DFT results

formula & symmetry & case & method & remark & result \\
\hline
Co-Ga-Al compound Co3Ga2Al2 & No. 166 & (0001) surface plane, 6.4-Å-thick slab & HSE06 & - & density of states N(E) averaged over approximately EF ± 0.2 eV 0.536 states/eV per atom \\
Ba-Ag-Zn compound Ba5AgZn4 & No. 123 & (110) surface plane, 11.3-Å-thick slab & r2SCAN & - & density of states N(E) averaged over approximately EF ± 0.2 eV 0.988 states/eV per atom \\
niobium tungsten selenide Nb3WSe8 & No. 8 & 2D sheet, 1 ML & r2SCAN+D3(BJ) & - & density of states N(E) averaged over approximately EF ± 0.2 eV 0.510 states/eV per atom \\
TiNb2C & P63/mmc & (10-10) surface, 13.3 Å film & PBEsol & - & density of states N(E) averaged over approximately EF ± 0.2 eV 1.141 states/eV per atom \\
ordered Sn0.5Ge0.25Si0.25 & No. 164 & - & PBEsol & - & density of states N(E) averaged over approximately EF ± 0.2 eV 0.277 states/eV per atom; arithmetic mean of the Voigt and Reuss shear moduli 21.93 GPa; VRH Young's modulus 57.71 GPa; C11 74.19 GPa; C12 41.27 GPa; C13 32.27 GPa \\
strontium copper germanide SrCuGe & No. 187 & (11-20) surface plane, 6.2-Å-thick slab & r2SCAN+D3(BJ)+SOC & - & density of states N(E) averaged over approximately EF ± 0.2 eV 0.626 states/eV per atom \\
chromium boride Cr2B & - & (010)-oriented film, ca. 7 Å thick, outermost chromium exchanged for molybdenum & r2SCAN & doubtful & density of states N(E) averaged over approximately EF ± 0.2 eV 0.708 states/eV per atom; spin polarisation in the vicinity of the Fermi level 24.33 %; maximum site-projected spin moment 2.015 μB \\
Pd-Cu-Sn compound PdCuSn & No. 139 & - & optB86b-vdW & - & density of states N(E) averaged over approximately EF ± 0.2 eV 0.366 states/eV per atom \\
Hf-Rh-Au-Al compound Hf3RhAu2Al3 & No. 189 & (10-10) surface plane, 11.5-Å-thick slab & vdW-DF-cx & - & density of states N(E) averaged over approximately EF ± 0.2 eV 0.545 states/eV per atom \\
Hf2Ru & P4/mmm & (110) surface, 6.8 Å film & PBEsol & - & density of states N(E) averaged over approximately EF ± 0.2 eV 0.812 states/eV per atom \\
La-Cu-Zn compound La3Cu2Zn7 & No. 12 & (100) surface plane, 4.4-Å-thick slab & LDA & - & density of states N(E) averaged over approximately EF ± 0.2 eV 0.996 states/eV per atom \\
Y-Sc-Au-Ga compound YScAu2Ga2 & No. 164 & (11-20) surface plane, 8.8-Å-thick slab & optB86b-vdW & - & density of states N(E) averaged over approximately EF ± 0.2 eV 0.629 states/eV per atom \\